the gas-phase reaction Sn(NEtMe)4 + NH3 → Sn(NH2)(NEtMe)3 + HNEtMe by ωB97M-V//PBE0-D3(BJ) (remark: not checked against measurements; the barrier from the reactants' complex may be much higher) => activation enthalpy at 298 K (one step, from separated reactants) 38.7 kJ/mol, Gibbs energy of activation at 298 K and 1 bar (one step, from separated reactants) 90 kJ/mol, Gibbs energy of activation at 500 K and 1 bar (one step, from separated reactants) 124 kJ/mol, Gibbs energy of activation at 700 K and 1 bar (one step, from separated reactants) 157 kJ/mol
amorphous Al2O3 with 7.2 F atoms/nm², F atom (bonded to B, and to Al of the surface; one of 2 alike) of intact adsorbed BF3, coverage 0.90 per nm² by HSE06 ΔSCF on r²SCAN+rVV10 geometries (remark: not checked against measurements; one small patch, and a learned potential made the glass; the surface is metastable, as it has a lower form; a bond of the surface opens) => core-level F 1s binding-energy shift (relative to F bonded to B in gaseous BF3) -1.35 eV
first-order saddle point on the gas-phase ligand-exchange pathway from NbBr5 + Al(CH3)3 to Nb(CH3)Br4 + Al(CH3)2Br, singlet path, step 2 of 2 by ωB97X-D3(BJ) => magnitude of the imaginary frequency 69 cm-1, total Hirshfeld charge on the first reactant's atoms -0.05 e
gas-phase reaction Cr(C2Me2)(CO)5 → Cr(CO)5 + butyne, C2Me2: 2-butyne, butyne: 2-butyne by ωB97M(2)//PBE0-D3(BJ) (remark: this method missed its lab check) => bond dissociation enthalpy at 298 K 119.5 kJ/mol
wurtzite ZnO with 16.7% Mg on the cation sublattice, (0001) film at +1% biaxial strain, one quasi-random Zn40Mg8O48 cell by r²SCAN+rVV10 (remark: not checked against measurements) => lattice constant a 3.264 Å, lattice constant c 5.122 Å
α-cristobalite SiO2(101) with 4.9 single silanols per nm², C atom (in C6H17HfN2Se; bonded to 2 H, N and C; one of 2 alike) of the adsorbed product of the step O-Hf(NEtMe)3* + H2Se → O-Hf(NEtMe)2(SeH)* + HNEtMe (earlier: Hf(NEtMe)4 binds at O-H and loses NEtMe as HNEtMe), coverage 0.61 per nm² by r²SCAN+rVV10 (remark: the product may have lower forms) => bond length C-H 1.10 Å, bond length C-N 1.46 Å, bond length C-C 1.53 Å, height above the adsorbate-free surface's top heavy atom 2.1 Å
gaseous Mo(PF3)5, name: pentakis(trifluorophosphine)molybdenum by ωB97M-V//ωB97X-D3(BJ) => Mo 4d share of the orbital emptied by vertical ionization 77 %, P 3p share of the orbital emptied by vertical ionization 10 %, F 2p share of the orbital emptied by vertical ionization 8 %, share of the orbital emptied by vertical ionization that lies outside the free atoms' occupied shells 4 %, root-mean-square radius of the orbital emptied by vertical ionization 1.6 Å
Mn substituting for Si at the coincidence interface of C54 TiSi2(001) with Si-terminated 3C-SiC(111), one solute atom per 0.59 nm², matched at 3:7 surface cells, rotated by 10.7°, SiC strained by 1.6% and 1%, with a the shortest axis and c the longest by RPBE (remark: the same calculation in r2SCAN missed its lab check; an idealized interface, with no sites tried inside the SiC) => Rice-Wang change in the work of separation per solute atom (negative if embrittling) (solute on the TiSi2 fracture surface) 0.49 eV
single Re atom on S-deficient freestanding monolayer 1H-TaS2, one S atom removed from the top surface, where it lands from above by rev-vdW-DF2 => Bader charge of Re -0.06 e, Hirshfeld moment of Re 0.00 μB, net spin moment 0 μB, shortest Re-S distance 2.39 Å, shortest Re-Ta distance 2.47 Å
dissociative electron attachment to gas-phase BiI2 yielding I⁻ and BiI by B2GP-PLYP-D3(BJ)//ωB97X-D3(BJ) (remark: not checked against measurements) => thermochemical threshold energy at 0 K -1.15 eV
clean Ru(0001) vs. SiOCH modelled as methylated a-SiO2 with 2.8 Si-CH3/nm² and 1.4 OH/nm², initial uptake of (1,3-cyclohexadiene)(p-cymene)ruthenium after the inhibitor (dimethylamino)trimethylsilane (100 Pa; a layer with a one-molecule gap in each cell wherever it stays, which leaves SiOCH with none), precursor at 10 Pa by transition-state theory on rev-vdW-DF2//r²SCAN+rVV10 (no better than guessing on published processes) (remark: this method missed its lab check on sticking probabilities; first steps on ideal surfaces, not a film's selectivity; one patch of a glass that a learned potential made; the limits are for a further step that takes 1 s or no time; the slab may have a lower form; this approach missed its lab check on selectivity; uptake on Ru(0001) may be too high; uptake on SiOCH may be too low) => lower limit of log10 of the uptake rate on Ru(0001) over that on SiOCH (150 °C) 9.8, lower limit of log10 of the uptake rate on Ru(0001) over that on SiOCH (250 °C) 3.3, lower limit of log10 of the uptake rate on Ru(0001) over that on SiOCH (350 °C) 0.8, upper limit of log10 of the uptake rate on Ru(0001) over that on SiOCH (150 °C) 16.1, upper limit of log10 of the uptake rate on Ru(0001) over that on SiOCH (250 °C) 16.9, upper limit of log10 of the uptake rate on Ru(0001) over that on SiOCH (350 °C) 14.1
reaction CN* → C* + N* on Si-terminated IrSi(011) (axes b < a < c) by rev-vdW-DF2 (remark: this method missed its lab check; the barrier may be too low, as DFT didn't follow the whole path) => activation barrier from the adsorbed reactant 3.03 eV
gas-phase dissociative ionization e⁻ + RuMeCl → RuMe + Cl⁺ + 2 e⁻ by PBE0-D3(BJ)//ωB97X-D3(BJ) (remark: not checked against measurements; a ground state's spin is unsure) => thermochemical threshold energy at 0 K 16.67 eV
the aqueous half-reaction [CoF(H2O)5]²⁺ + e⁻ ⇌ [CoF(H2O)5]⁺ by LC-ωPBE-D3(BJ)/SMD//B3LYP-D4 with no outer waters and a literature proton hydration energy (remark: the same calculation in ωB97M-V/SMD missed its lab check; the method's mean absolute error on like measurements is 0.44 V) => standard reduction potential vs SHE 2.23 V
B19 Mg0.5Cd0.5, r2SCAN structure, axes b < a < c by r²SCAN with spin–orbit coupling + Boltzmann transport with a constant mean free path (remark: not checked against measurements) => transverse orbital magnetoresistance Δρ/ρ (averaged over three axes, with field times mean free path at 100 T nm) 3.5 %, transverse orbital magnetoresistance Δρ/ρ (averaged over three axes, with field times mean free path at 1000 T nm) 81 %, longitudinal orbital magnetoresistance Δρ/ρ (averaged over three axes, with field times mean free path at 100 T nm) 1.6 %, longitudinal orbital magnetoresistance Δρ/ρ (averaged over three axes, with field times mean free path at 1000 T nm) 32 %
Ti(OMe)4 adsorbed on bare C54-TiSi2(001), coverage 0.64 per nm², intact by rev-vdW-DF2 (remark: the slab relaxes otherwise than in r2SCAN+rVV10; the thin slab distorts; the surface is metastable, as it has a lower form; a bond of the surface opens) => shortest bond from adsorbate O to surface Ti 1.97 Å
CHNH2* → NH2* + CH* on Ru(0001) by optB88-vdW//rev-vdW-DF2 (remark: the same calculation in rev-vdW-DF2 missed its lab check) => activation barrier from the adsorbed reactant 0.89 eV
diamond cubic Si (Fd-3m), interstitial Ti, charge +1, spin 3/2, about Td symmetry, nucleus: Si with 4 Si at 2.35 to 2.36 Å, 4.53 Å from the atom with the most spin, mean of 12 alike by r²SCAN on HSE06 geometries (remark: the isotropic part lacks core polarization) => isotropic ²⁹Si hyperfine coupling a -2.70 MHz, axial ²⁹Si hyperfine coupling b (A∥ = a + 2b) -0.11 MHz
Ni(CH3N(CH2)CH2CH(CH3)O)/Ni(111) by optB88-vdW//rev-vdW-DF2 (remark: the same calculation in rev-vdW-DF2 missed its lab check) => formation energy (against Ni(s), CH4(g), NH3(g), H2O(g) and H2(g)) 4.32 eV
amorphous phase of In-Ga-Zn-O with 1:3:2 cation stoichiometry, In atom (with a share of the trapped electrons; neighbours O at 2.12, 2.18, 2.38 and 2.42 Å; nearest metal Ga at 2.64 Å; 2.2 Å from the defect) at an O vacancy holding one H (charge -1; as H on metal; the missing O was bonded to 1 In and 3 Ga; nearest metals Ga at 1.8 Å, Ga at 2.2 Å, In at 2.2 Å, Ga at 2.4 Å and Ga at 3.0 Å) by HSE06 ΔSCF on r²SCAN geometries (remark: not checked against measurements; a learned potential made the glass; metals trap two of the electrons, and in HSE06 such forms are almost never as stable as charge +1; includes a lasting rearrangement of the glass; without the cell's charged background, about 0.2 eV higher per unit of positive charge) => core-level In 3d binding-energy shift (relative to its element's mean in the defect-free film) -0.38 eV
clean Mo(110) vs. amorphous SiO2 with 4.1 OH/nm², initial uptake of MoOF4 after the inhibitor acetylacetone (enol) (100 Pa; a layer with a one-molecule gap in each cell wherever it stays), precursor at 10 Pa by transition-state theory on r²SCAN+rVV10 (no better than guessing on published processes) (remark: this method missed its lab check on sticking probabilities; first steps on ideal surfaces, not a film's selectivity; one patch of a glass that a learned potential made; the slab has a lower form; this approach missed its lab check on selectivity; uptake on Mo(110) may be too high) => log10 of the uptake rate on Mo(110) over that on SiO2 (250 °C) 0.0, log10 of the uptake rate on Mo(110) over that on SiO2 (400 °C) 0.5, log10 of the uptake rate on Mo(110) over that on SiO2 (550 °C) 1.1
the aqueous cleavage of the Si-C bond of Si(OH)3-C≡CH (a cluster model of a low-k film, as made or after a plasma) by water, 3 further explicit waters, in pure water, associative path by ωB97M-V/SMD//B3LYP-D4 (remark: this method missed its lab check) => electronic energy of the reactant complex relative to the separated reactants -39.4 kJ/mol, electronic energy of the first transition state relative to the separated reactants (Si-O forms and 2 H transfers) 28.9 kJ/mol, electronic energy of the intermediate relative to the separated reactants (adduct) 10.5 kJ/mol, electronic energy of the second transition state relative to the separated reactants (Si-C breaks and 2 H transfers) 45.0 kJ/mol, electronic energy of the product complex relative to the separated reactants -92.6 kJ/mol
amorphous Si3N4 surface with 4.3 F atoms and 4.3 NH groups per nm², reaction HfCl4 → HfCl3* + Cl* (opening one of the surface's Si-N bonds), 1.16 nm² cell by r²SCAN+rVV10 (remark: one patch of a glass that a learned potential made; the saddle covers only part of the step; the slab has a lower form) => Hf-N distance at the transition state (a bond that the reaction forms) 2.08 Å, Cl-Si distance at the transition state (a bond that the reaction forms) 2.35 Å, Hf-Cl distance at the transition state (a bond that the reaction breaks) 2.68 Å, N-Si distance at the transition state (a bond that the reaction breaks) 2.47 Å, lower bound on the transition state's imaginary frequency 145 cm-1
wurtzite Al0.67Sc0.33N with 8.33% Y on the cation sublattice, stress-free, one quasi-random Al28Sc16Y4N48 cell by DFT (PBEsol) (remark: the same calculation in r2SCAN+rVV10 missed its lab check) => optical permittivity perpendicular to c 5.68, optical permittivity along c 5.95